Computed values

Crystal & Symmetry & System & Functional & Work function φ [eV] \\
\hline
V3Co & Pm-3n & (110) surface, ending in V over V and Co & r²SCAN & 4.21 \\
W3Al & Pm-3n & (100) surface, ending in W over W2Al & r²SCAN & 4.21 \\
GdCo$_{2}$Si$_{2}$ & I4/mmm, tetragonal & (103) surface plane, Co-terminated, with Si beneath & r²SCAN & 3.99 \\
ErAu & Pm-3m, cubic & (111) surface plane, Au-terminated, with Er beneath & r²SCAN & 3.57 \\
LiIrSn$_{4}$ & I4/mcm, tetragonal & (001) surface plane, terminated by half a layer of Li, with 2 Sn beneath & r²SCAN & 3.53 \\
Ba$_{3}$AlO$_{5}$ & I4/mcm, tetragonal & (110) surface plane, Ba-terminated, with Ba$_{2}$O$_{2}$ beneath & r²SCAN & 2.51 \\
Zr$_{2}$TiInN & P4/mmm, tetragonal & (110) surface plane, TiInN-terminated, with 2 Zr beneath & r²SCAN & 3.60 \\
Ba$_{3}$Sc$_{2}$O$_{7}$ & I4/mmm, tetragonal & (001) surface plane, O-terminated, with Ba beneath & r²SCAN & 4.18 \\